DFT results

r2SCAN+rVV10 predicts that Cr7Ir in I4/mmm (remark: doubtful) has a net spin moment of 0.4 μ_B/atom.